La4Ag8MgIn3 (Pm-3m)
functional: r2SCAN
ρ_calc: 7.920 g cm⁻³
mean nearest-neighbor separation: 3.108 Å
a-axis lattice constant: 7.209 Å
average distance between In and its 8 nearest neighbours: 3.131 Å
average distance between Mg and its 8 nearest neighbours: 3.095 Å

ordered Sn0.5Ge0.5Te1.5Se0.5, nanosheet
functional: PBE
remark: doubtful
vacuum work function: 5.18 eV

α-quartz silica(0001), slab thickness = 16.4 Å
functional: HSE06@PBE
calculated electronic band gap: 5.73 eV
experiment: bulk SiO2 (quartz, P3121): band gap 9.0 eV (approximate)

Mg2SnS3 (P-3m1), (10-10) surface, 16.4 Å film
functional: r2SCAN
surface formation energy: 0.67 J m⁻²

PtNi6 (R-3m), Pd substituting for Ni (site 3 of 3), 16.7% Pd
functional: PBEsol
a-axis lattice constant: 2.596 Å
lattice constant c: 42.94 Å
mean dopant-site bond length (CN = 12): 2.604 Å
relative change in mean atomic volume: 5.442 %

Na2Au (I4/mcm)
functional: LDA
a-axis lattice constant: 7.141 Å
lattice constant c: 5.451 Å
experiment: a = 7.41 Å (tI12)

ordered Sn0.25Si0.75 (P-4m2), neutral point defect Si_Sn, in the silicon-rich limit, using a cell of 32 atoms
functional: PBEsol
remark: doubtful: it includes the strain energy of another functional's geometry
defect formation energy: 0.31 eV

ordered PtGe0.5Si0.5(100) (Pmn21), slab thickness = 3.6 Å
functional: PBEsol
average DOS within approximately ±0.2 eV of the Fermi level: 0.503 states/eV per atom